Computed values

[WC] cubic Ba3GaO (No. 221), using the Ca3GaO cell parameters: density of states within about 0.2 eV of the Fermi energy = 0.754 states/eV per atom
[DFT (r2SCAN)] Ag2CdSiS4 (Pmn21), +1.2% biaxial strain in the (010) plane: lowest optical phonon frequency at Γ (imaginary shown as negative) = 32.86 cm⁻¹, mean electronic dielectric constant ε∞ = 5.769, direction-averaged n(0) = 2.402
[MACE-MPA-0 (machine-learned potential)] tetragonal YAuZnAl2 (No. 107): lowest optical phonon frequency at Γ (imaginary shown as negative) = 70.85 cm⁻¹
[DFT-PBEsol] tetragonal Sc4AuGa3 (No. 123): mean atomic volume = 18.5 Å^3/atom
[PET-OMAD-S (machine-learned potential)] cubic NbTiMo2 (No. 216): longitudinal sound speed in the polycrystalline material = 5.328 km/s, polycrystalline shear wave velocity = 2.276 km/s, elastic-constant Debye temperature TD = 305.5 K
[MACE-MPA-0 (machine-learned potential)] orthorhombic Al3NP2 (No. 44): VRH shear modulus G = 54.36 GPa, Young's modulus (Voigt–Reuss–Hill average) = 140.8 GPa, isotropic Poisson ratio (VRH) = 0.295, Vickers hardness (empirical model) = 8.209 GPa, longitudinal sound speed in the polycrystalline material = 8.497 km/s, polycrystalline shear wave velocity = 4.578 km/s
[DFT (LDA)] Ba2Y2LiAg3 (I4mm), -1.5% uniaxial strain along [001], other dimensions held: density of states within about 0.2 eV of the Fermi energy = 0.814 states/eV per atom, strain energy = 1.198 meV per atom, σ (uniaxial, tension positive) = -1.090 GPa
[SevenNet-l3i5 (machine-learned potential)] orthorhombic Cd3Zn2Se2S2Te (No. 44): mean atomic volume = 26.8 Å^3/atom
[DFT-PBEsol] tetragonal Hf2Ti2N3 (No. 139) (remark: without LO-TO splitting): highest phonon wavenumber at q = 0 (without LO–TO splitting) = 711 cm⁻¹
[DFT-PBEsol] trigonal KLiCdTe2 (No. 156) (remark: doubtful): mean electronic dielectric constant ε∞ = 6.157, κl,avg (300 K) = 1.677 W m⁻¹ K⁻¹, basal-plane (⊥ c) lattice thermal conductivity at T = 300 K = 2.020 W m⁻¹ K⁻¹, κph ∥ c at 300 K = 0.991 W m⁻¹ K⁻¹, average κL at 300 K (isotopically pure) = 1.701 W m⁻¹ K⁻¹, direction-averaged n(0) = 2.481
[Stillinger-Weber (force field)] rhombohedral Hg2Zn3Se4Te (No. 160), biaxially strained by +0.5% in the (0001) plane: lowest optical phonon frequency at Γ (imaginary shown as negative) = 30.93 cm⁻¹
[r2SCAN+SOC] Mo7Ge (Pm-3): E_f = 0.02 eV/atom
[PET-OMat-S (machine-learned potential)] tetragonal ZnSnBi2 (No. 122): VRH shear modulus G = 14.48 GPa, Young's modulus (Voigt–Reuss–Hill average) = 38.12 GPa, elastic stiffness c11 = 44.87 GPa, elastic stiffness c12 = 29.02 GPa, elastic stiffness c13 = 29.25 GPa, elastic stiffness c33 = 47.35 GPa
[PET-MAD-S 1.6 (machine-learned potential)] tetragonal Hf4Ru (No. 87): bulk modulus = 109 GPa
[DFT (r2SCAN)] cubic MgYAuGa (No. 216): E_f = -0.68 eV/atom
[hybrid DFT (HSE06)] LiHfNO (Pmmn) (remark: doubtful): direction-averaged hole mass mh (harmonic mean) = 0.413 mₑ